DFT results

compound, space group, case, theory, remark, ionization energy [eV]
MgZnTe2, I-42d, "(110) surface, ending in Te over MgZn, from the bulk band edges", HSE06, -, 5.99
Li4Al3Ge3O12Br, P-43n, "(110) surface, ending in half a plane of AlGe over 2 O, from the bulk band edges", HSE06, -, 7.79
yttrium scandium nitride (YScN2), "R-3m, no. 166", "(10-17) surface plane, terminated by half a layer of Sc over N, from the bulk band edges", HSE06, -, 3.25
ordered Ba1.5Ca0.5Sn(110), "Ibam, no. 72", "terminated by Sn over Ba, from the bulk band edges", HSE06, -, 2.87
lanthanum rhodium oxide (La3RhO6), "R-3, no. 148", "(21-34) surface plane, terminated by La3RhO6 over La3RhO6, from the bulk band edges", HSE06, -, 4.19
cubic perovskite cesium cadmium fluoride(110), -, "terminated by half a layer of F over CsCdF, from the bulk band edges", r2SCAN, -, 7.80
BaCoP2O7(010), "P-1, no. 2", "terminated by O over O and O, from the bulk band edges", HSE06, -, 7.49
sulvanite-type copper tantalum telluride(110), -, "terminated by half a layer of Cu2Te2 over CuTaTe2, from the bulk band edges", r2SCAN+rVV10, -, 4.59
LaAg(SeO4)2(001), "P-1, no. 2", "terminated by O over O and O, from the bulk band edges", HSE06, -, 8.28
ordered Mg0.25Hg0.5Cd0.25Te(001), "I-42m, no. 121", "terminated by half a layer of Hg over 2 Te, from the bulk band edges", HSE06, -, 5.53
Dy4B4O11F2(100), "C2/c, no. 15", "terminated by O over Dy, from the bulk band edges", r2SCAN, 4f levels left out, 6.77
potassium sodium aluminum antimonide (K6Na3AlSb4), "P6_3/mmc, no. 194", "(10-10) surface plane, terminated by Na over Al, from the bulk band edges", r2SCAN+rVV10, -, 2.94
Cs2RbCo(CN)6(001), "P2_1/c, no. 14", "terminated by half a layer of Cs2N2 over C, from the bulk band edges", r2SCAN, -, 6.53
MgV4O10·4H2O(101), "P-1, no. 2", "terminated by OH over H, from the bulk band edges", HSE06, -, 6.76
tin tungsten oxide (Sn2WO5), "P2_1/c, no. 14", "(110) surface plane, terminated by SnO over O, half a layer of Sn2O2 and SnWO, from the bulk band edges", r2SCAN+rVV10, -, 5.90
SnO(SO4), "C2/c, no. 15", "(100) surface plane, terminated by O over O and SnOS, from the bulk band edges", r2SCAN, -, 8.75
zinc manganese telluride (Zn4MnTe5), "Cm, no. 8", "(30-2) surface plane, terminated by Zn4MnTe5 over Zn4MnTe5, from the bulk band edges", HSE06, -, 5.74
barium scandium oxide (Ba3Sc2O6), "I4/mmm, no. 139", "(103) surface plane, terminated by Ba over 2 O, from the bulk band edges", r2SCAN, -, 3.18
xenotime yttrium phosphate(110), "I4_1/amd, no. 141", "terminated by 2 O over YP, from the bulk band edges", HSE06, -, 8.98
strontium indium osmium oxide (Sr2InOsO6), "P2_1/c, no. 14", "(001) surface plane, terminated by O over 2 Sr, from the bulk band edges", r2SCAN, -, 2.87
hardystonite (Ca2ZnSi2O7), -, "(110) surface plane, terminated by Ca over 2 O, from the bulk band edges", r2SCAN, -, 6.23
ilmenite-type cadmium metagermanate(0001), -, "terminated by Cd over 3 O, from the bulk band edges", HSE06, -, 6.44
Cu4Ga3AlSe8, P1, "(001) surface, ending in Se over Ga, Se and Al, from the bulk band edges", r2SCAN, -, 5.18
RbMnF4·H2O(101), "C2/c, no. 15", "terminated by Rb over FH, from the bulk band edges", r2SCAN+U, -, 5.92
ordered In0.25Al0.75P(100), "P-43m, no. 215", "terminated by In (out of InAl) over 2 P, from the bulk band edges", r2SCAN, -, 4.98
BaAu2SnS4, C2221, "(011) surface, ending in AuS2 over 2 S, from the bulk band edges", r2SCAN+rVV10, -, 5.47
silver magnesium aluminum sulfide (AgMg2AlS4), "I-42m, no. 121", "(101) surface plane, terminated by half a layer of Ag over S, from the bulk band edges", HSE06, -, 6.67
Zn2P2Se6 (zinc phosphorus triselenide), "R-3, no. 148", "(0001) surface plane, terminated by 3 Se over P, from the bulk band edges", HSE06, -, 6.13
Ca3InN3, Cmcm, "(001) surface, ending in Ca3InN3 over Ca3InN3, from the bulk band edges", r2SCAN, -, 3.55
lanthanum magnesium zinc phosphide (LaMg2ZnP3), "P6_3/mmc, no. 194", "(10-12) surface plane, terminated by half a layer of P over Mg, from the bulk band edges", HSE06, -, 4.98
strontium cadmium antimonide (SrCd2Sb2), "P-3m1, no. 164", "(0001) surface plane, terminated by Cd over Sb, from the bulk band edges", r2SCAN+rVV10, -, 4.23
Cs2WO4 (cesium tungstate), "Pnma, no. 62", "(001) surface plane, terminated by Cs over 2 O, from the bulk band edges", HSE06, -, 6.46